Calculated properties

Task: estimate the r2SCAN result for UMn2Si2 (I4/mmm).
Answer: imaginary part of the interband dielectric function at 3 eV 13 and imaginary part of the interband dielectric function at 5 eV 9.0

Q: What does r2SCAN give for YbIr2 (Fd-3m)?
A: The imaginary part of the interband dielectric function at 0.5 eV is 73, the imaginary part of the interband dielectric function at 0.75 eV is 55, the imaginary part of the interband dielectric function at 1 eV is 55, the imaginary part of the interband dielectric function at 1.25 eV is 58, the imaginary part of the interband dielectric function at 1.5 eV is 52 and the imaginary part of the interband dielectric function at 2 eV is 39.